crystal; case; functional; remark; electrostatic potential difference at s = 0.3 Å (top vacuum minus bottom vacuum) [V]; electrostatic potential difference at s = 0.6 Å (top vacuum minus bottom vacuum) [V]; electrostatic potential difference at s = 0.9 Å (top vacuum minus bottom vacuum) [V]; electrostatic potential difference at s = 1.21 Å (top vacuum minus bottom vacuum) [V]; electrostatic potential difference at s = 1.52 Å (top vacuum minus bottom vacuum) [V]; electrostatic potential difference at s = 1.86 Å (top vacuum minus bottom vacuum) [V]
monolayer α-In₂Se₃-type In₂SSe₂ whose planes run Se, In, S, In, Se from the bottom; uniform ferroelectric switching at fixed lattice constants, starting fourfold metal down, sixfold metal up, s = path length over every atom; r²SCAN+rVV10; not checked against measurements; -1.49; -1.43; -1.33; -1.16; -0.95; -0.70